Formula  Space group  Case  Functional  Remark  Emission FWHM at 0 K for electron capture in charge state +1 [eV]
β-Si3N4  P6_3/m  P at the Si position adjacent to an interstitial H atom, total spin moment of 1 μB in the +1 charge state and 0 μB in the 0 charge state  hybrid DFT (HSE06)  it has rearranged away from the named sites; one charge is never the lowest (negative U); such values missed their lab check  0.68